Simulation summary

Crystal & System & Functional & Remark & Result \\
\hline
180-degree domain wall lying in (010) in ferroelectric Pca21 Hf$_{0.5}$Zr$_{0.5}$O$_{2}$ & with the tetragonal pattern reversed and the polar layers in register, which is locally Pbca, cations ordered in planes that alternate along a & r2SCAN meta-GGA & not checked against measurements & wall energy -19.1 mJ/m²; wall-migration energy barrier for a single step of the entire wall, with O moving across the cation plane 214.8 mJ/m²; ΔP$_{wall}$, oxygen crossing the cation plane 137.1 μC cm⁻² \\
180° domain wall on the (10$\bar{1}$0) plane in wurtzite ZnO & zigzag inversion domain wall, IDB* model & DFT (PBEsol) & not checked against measurements & wall energy 161.4 mJ/m²; polarization change from one side of the DW to the other 170.6 μC cm⁻² \\
180° domain wall on the (11$\bar{2}$0) plane in wurtzite AlN & armchair IDB, ε$_{11}$ = ε$_{22}$ = +1% (3 = polar axis) & LDA on r²SCAN+rVV10 geometries & not checked against measurements & wall energy 292.7 mJ/m²; activation energy per unit area for moving the entire domain wall one step 262.5 mJ/m² \\
180-degree domain wall lying in (010) in ferroelectric Pca21 ZrO$_{2}$ & with the tetragonal pattern reversed and the polar layers in register, which is locally Pbca, strained across the polar axis by 0% along a and +1.5% along b & HSE06 on r²SCAN+rVV10 geometries & not checked against measurements & wall energy 13.4 mJ/m²; wall-migration energy barrier for a single step of the entire wall, with O moving across the cation plane 238.1 mJ/m² \\